Computed values

K2C2O4·H2O in #15 was studied in DFT-HSE06, where its theoretical Eg (direct) equals 5.34 eV.